At the r2SCAN level, B at the Σ3 symmetric tilt boundary with (111) boundary plane and [11̄0] tilt axis in fcc Cu (lowest-energy site, one solute atom per 0.66 nm²) shows a minimum B-Cu distance from the solute of 1.94 angstrom, an atoms-in-molecules (AIM) charge of the B solute atom of -0.25 e and a V_Voronoi of the B solute of 7.3 Å³.